{"formula": "monoclinic Pb4MgS4Se", "sg": "Cm, #8", "xc": "PET-OMat-S (machine-learned potential)", "remark": "without LO-TO splitting", "highest phonon wavenumber at q = 0 (without LO–TO splitting) [1/cm]": 231}
{"formula": "WPI", "case": "sheet, on the lattice of WPBr", "xc": "HSE06", "remark": "doubtful: the step to a band edge, which was taken from another method's bands, may not hold here", "electron affinity (EA) [eV]": 5.75}
{"formula": "trigonal BiScO3", "sg": "P3m1, #156", "xc": "PBE0", "computed lowest direct bandgap [eV]": 2.926}
{"formula": "IrLi3N", "sg": "Pm-3m", "xc": "PBEsol", "magnetic moment per atom [Bohr magnetons per atom]": 0.26}
{"formula": "trigonal Cu2PtNi", "sg": "P3m1, #156", "xc": "PW91", "magnetic moment per atom [Bohr magnetons per atom]": 0.13}
{"formula": "monoclinic MgNb2O6", "sg": "P21/c, #14", "xc": "SevenNet-0+D3(BJ) (machine-learned potential)", "lowest optical-branch frequency at the BZ center (negative for an imaginary mode) [1/cm]": 73.09}
{"formula": "cubic Co2AgSn", "sg": "Fm-3m, #225", "xc": "PBEsol", "remark": "not the ground state", "density of states within about 0.2 eV of the Fermi energy [states/eV per atom]": 1.390, "Fermi-surface average of v_F [10⁵ m/s]": 2.560, "degree of spin polarisation around E_F [%]": -65.85, "largest on-site spin moment [Bohr magnetons]": 1.116}
{"formula": "rhombohedral LaIr3", "sg": "R-3m, #166", "xc": "SCAN", "V/N [A^3/atom]": 17.9}
{"formula": "cubic Cs2ScTlCl6", "sg": "Fm-3m, #225", "case": "+0.8% biaxial strain in the (001) plane", "xc": "MACE-MPA-0 (machine-learned potential)", "ΔE vs. the undeformed cell [meV atom⁻¹]": 0.651, "mean in-plane stress (negative in compression) [GPa]": 0.360}
{"formula": "cubic TaSi", "sg": "Fm-3m, #225", "xc": "optB88-vdW", "remark": "without LO-TO splitting", "highest phonon wavenumber at q = 0 (without LO–TO splitting) [1/cm]": 346}
{"formula": "rhombohedral TiBiSc2O6", "sg": "R3, #146", "case": "on the lattice of TiBiFe2O6", "xc": "LAK", "magnetic moment per atom [Bohr magnetons per atom]": 0.10}
{"formula": "rock-salt RbBr", "case": "at 1 GPa", "xc": "LDA", "effective mass of electrons [m0]": 0.35}